First-principles data

Within GGA-PBEsol, ZnMnO2 in P3m1, trigonal is found to have a density of states within about 0.2 eV of the Fermi energy of 0.113 states/eV per atom, a spin polarization near E_F of 79.13 % and a highest spin moment of any atom of 4.333 Bohr magnetons.